DFT results

orthorhombic RbAlS2 [Ama2]
functional: SevenNet-0 (machine-learned potential)
shear modulus (VRH average): 4.47 GPa
isotropic Young's modulus in the Voigt–Reuss–Hill (VRH) scheme: 12.18 GPa
VRH Poisson's ratio: 0.361
polycrystalline longitudinal elastic wave velocity vl: 3.062 km/s
S-wave velocity of the polycrystalline material: 1.429 km/s
Debye temperature (elastic): 148.7 K

tetragonal Hg2AgAlS4 [I-42m]
functional: PET-OMAD-S (machine-learned potential)
shear modulus (VRH average): 17.55 GPa
isotropic Young's modulus in the Voigt–Reuss–Hill (VRH) scheme: 48.24 GPa
elastic stiffness c11: 79.46 GPa
elastic stiffness c12: 58.52 GPa
elastic stiffness c13: 56.39 GPa
elastic stiffness c33: 75.10 GPa

tetragonal HfPtNiSi2 [I-4m2]
functional: PET-OMat-S (machine-learned potential)
shear modulus (VRH average): 59.98 GPa
isotropic Young's modulus in the Voigt–Reuss–Hill (VRH) scheme: 161.7 GPa
elastic stiffness c11: 221.9 GPa
elastic stiffness c12: 139.0 GPa
elastic stiffness c13: 148.5 GPa
elastic stiffness c33: 295.6 GPa

monoclinic Ba3Sr2CaF6 [C2/m]
functional: SevenNet-l3i5 (machine-learned potential)
remark: doubtful: it relaxed to a cell whose proportions differ from the given one's by over 8%
shear modulus (VRH average): 9.92 GPa
isotropic Young's modulus in the Voigt–Reuss–Hill (VRH) scheme: 27.66 GPa
highest Γ-point phonon frequency of the simulation cell: 223.3 cm^-1
VRH Poisson's ratio: 0.394
polycrystalline longitudinal elastic wave velocity vl: 4.019 km/s
S-wave velocity of the polycrystalline material: 1.682 km/s